At the r2SCAN+D3(BJ) level, LaSeCl [Pmmn] (in the YSeCl lattice) (remark: doubtful) shows a CBM effective mass of 0.91 m_0. At the vdW-DF2 level, HfW2O8 [P-3m1] shows a CBM effective mass of 0.89 m_0. According to r²SCAN, Ti2SnSiO8 [Imm2] has a CBM effective mass of 1.67 m_0. At the PBEsol+D3(BJ) level, Ba2SrS3 [P-3m1] shows a CBM effective mass of 0.39 m_0. According to MGGAC, Lu2Te3 [R-3m] has a CBM effective mass of 0.41 m_0. According to r²SCAN, Pb4Hf3O10 [I4/mmm] has a CBM effective mass of 0.41 m_0. At the r²SCAN level, Cs2HfF4Cl2 [C2/m] shows a CBM effective mass of 3.29 m_0. At the r²SCAN level, Pb4SnS2Se3 [R3m] (remark: doubtful) shows a CBM effective mass of 0.14 m_0. At the PBEsol level, Na2CN2 [C2/m] shows a CBM effective mass of 0.70 m_0. At the PBEsol+D3(BJ) level, CdSnO3 [R32] (remark: doubtful: the gap is so narrow that the bands may be inverted) shows a CBM effective mass of 0.13 m_0. At the PBEsol level, MgAl2O4 [R3m] (-3.6% uniaxial strain along [11-20], other dimensions held) shows a CBM effective mass of 0.43 m_0. At the HSE06 level, FeSi2 [Cmce] (at 4 GPa) (remark: doubtful: two programs disagree under PBEsol) shows a CBM effective mass of 2.69 m_0.